ScMg2Sn (I4/mmm) by r2SCAN+rVV10 -> bulk elastic modulus 57 GPa